HSE06@PBE predicts that the (110) surface plane of ordered Si1.5Ge0.5C [No. 20] (t_film = 13.6 Å) has a calculated band-gap energy of 1.09 eV.